* germanium nitride (Ge₃N₄) (P31c), C-on-N substitution (C_{N}) (site 3 of 4), 1 in every 16 substituted: r2SCAN a-axis length 8.270 Å, c lattice constant 5.969 Å, avg. dopant–NN distance (3 neighbors) 1.897 Å, ΔV_atom/V_atom 1.055 %
* NbWCN (Pmma), Mo substituting for W, 12.5% Mo: r2SCAN a-axis length 5.540 Å, b lattice parameter 2.964 Å, c lattice constant 5.125 Å, avg. dopant–NN distance (6 neighbors) 2.218 Å, ΔV_atom/V_atom -0.029 %
* ordered Ge₀.₂₅Si₀.₇₅O₂ (Immm), Sb-on-Ge substitution (Sb_{Ge}), 1 in every 4 substituted: PBE a-axis length 5.562 Å, b lattice parameter 6.077 Å, c lattice constant 6.189 Å, avg. dopant–NN distance (6 neighbors) 2.051 Å, ΔV_atom/V_atom 3.054 %
* InAlSb2 (R3m), under +0.75% of biaxial strain in the (0001) plane ({111} on the underlying cubic axes): PBEsol a-axis length 4.518 Å, c lattice constant 21.87 Å
* germanium monosulfide (GeS) (R3m): PBE a-axis length 3.813 Å, density 4.187 g/cm³, average nearest-neighbor distance 2.559 Å, avg. distance from S to its 3 NNs 2.559 Å; vs measured: GeS (amorphous): density 3.31 g/cm³ (red-brown form, specific gravity)
* C49 titanium disilicide (Cmcm), Ga-on-Si substitution (Ga_{Si}) (8-fold site), biaxial ε∥ = +1.5% on (010), 6.25% Ga: PBE a-axis length 3.600 Å, b lattice parameter 13.48 Å, c lattice constant 3.632 Å, avg. dopant–NN distance (8 neighbors) 2.655 Å, ΔV_atom/V_atom 0.342 %
* tetragonal zirconium trialuminide, Ta-on-Zr substitution (Ta_{Zr}), 25% Ta substitution: r2SCAN a-axis length 3.968 Å, c lattice constant 17.04 Å, avg. dopant–NN distance (12 neighbors) 2.858 Å, ΔV_atom/V_atom -2.542 %
* Si₃CGe₂ (Cm), As-on-Ge substitution (As_{Ge}) (site 4 of 4), 25% As substitution: r2SCAN a-axis length 13.50 Å, b lattice parameter 3.674 Å, c lattice constant 8.526 Å, avg. dopant–NN distance (4 neighbors) 2.402 Å, ΔV_atom/V_atom 0.429 %
* molybdenum mononitride (MoN) (P31c), O-on-N substitution (O_{N}) (site 2 of 2), 1 in every 16 substituted: LDA a-axis length 5.646 Å, c lattice constant 5.609 Å, avg. dopant–NN distance (6 neighbors) 2.204 Å, ΔV_atom/V_atom 0.138 %
* MoWS4 (P-6m2), Cr substituting for Mo, 1 in 4: PBE+D3(BJ) (remark: doubtful) a-axis length 3.137 Å, c lattice constant 12.07 Å, avg. dopant–NN distance (6 neighbors) 2.321 Å, ΔV_atom/V_atom -1.110 %
* ordered In₀.₂₅Ga₀.₅Al₀.₂₅P (Amm2): r2SCAN a-axis length 3.934 Å, b lattice parameter 7.876 Å, c lattice constant 22.32 Å, density 3.892 g/cm³, average nearest-neighbor distance 2.386 Å, avg. distance from Ga to its 4 NNs 2.380 Å
* half-Heusler NiMnSb, Ge-on-Sb substitution (Ge_{Sb}), 25% Ge substitution: PBEsol a-axis length 5.740 Å, avg. dopant–NN distance (4 neighbors) 2.424 Å, ΔV_atom/V_atom -4.048 %
* Hf₂PtNiGe₂ (P4̄m2), Ag-on-Ni substitution (Ag_{Ni}), 1 in every 4 substituted: PBE a-axis length 4.293 Å, c lattice constant 6.116 Å, avg. dopant–NN distance (8 neighbors) 2.692 Å, ΔV_atom/V_atom 2.296 %
* HfSi₂N₄ (Imma), Sb-on-Si substitution (Sb_{Si}) (4-fold site), 12.5% Sb substitution: r2SCAN a-axis length 5.753 Å, b lattice parameter 5.982 Å, c lattice constant 8.724 Å, avg. dopant–NN distance (4 neighbors) 2.111 Å, ΔV_atom/V_atom 7.430 %
* YNi₂Si₂ (I4/mmm), Al-on-Si substitution (Al_{Si}), 1 in every 10 substituted: PBEsol a-axis length 3.941 Å, c lattice constant 9.482 Å, avg. dopant–NN distance (5 neighbors) 2.380 Å, ΔV_atom/V_atom 1.194 %
* beta-Si3N4 (P63/m): LDA a-axis length 7.577 Å, c lattice constant 2.893 Å; vs measured: a = 7.59, c = 2.92 Å (β, powder, X-ray and electron diffraction)
* CdSnSb2 (R3m), Bi substituting for Sn, 1 in 7: PBEsol a-axis length 4.645 Å, c lattice constant 22.25 Å, avg. dopant–NN distance (4 neighbors) 3.035 Å, ΔV_atom/V_atom 0.882 %
* Li2TaNbS6 (Pmc21), Hf substituting for Ta, 1 in 4: PBE a-axis length 3.468 Å, b lattice parameter 15.46 Å, c lattice constant 7.821 Å, avg. dopant–NN distance (6 neighbors) 2.542 Å, ΔV_atom/V_atom 0.113 %
* tetragonal WSi2 (I4/mmm): PBE a-axis length 3.231 Å, c lattice constant 7.878 Å, density 9.692 g/cm³, average nearest-neighbor distance 2.616 Å, min. internuclear distance 2.609 Å; vs measured: a = 3.21, c = 7.829 Å (tetragonal), density 9.88 g/cm³ (tetragonal MoSi2 type)
* rock-salt ZrN (Fm-3m): PBEsol a-axis length 4.551 Å, density 7.413 g/cm³, average nearest-neighbor distance 2.276 Å, min. internuclear distance 2.276 Å; vs measured: a = 4.567 Å (NaCl type), density 7.32 g/cm³ (cubic, 293 K)
* PtTe (R-3m), Bi substituting for Te, 1 in 14: r2SCAN+D3(BJ) a-axis length 3.964 Å, c lattice constant 20.16 Å, avg. dopant–NN distance (3 neighbors) 2.700 Å, ΔV_atom/V_atom 0.387 %
* ZnCoBr4, sheet: r2SCAN a-axis length 3.749 Å, average nearest-neighbor distance 2.597 Å, z_max − z_min of the atomic positions 2.913 Å, avg. distance from Co to its 6 NNs 2.594 Å, avg. distance from Zn to its 6 NNs 2.614 Å
* gallium arsenide (GaAs) (Cmc2₁), +1% biaxial strain in the (101̄0) plane: PBEsol a-axis length 4.028 Å, b lattice parameter 6.870 Å, c lattice constant 6.640 Å
* GeSiO4 (Cmmm), Al substituting for Si, 1 in 4: PBEsol a-axis length 6.144 Å, b lattice parameter 6.150 Å, c lattice constant 2.814 Å, avg. dopant–NN distance (6 neighbors) 1.887 Å, ΔV_atom/V_atom 1.854 %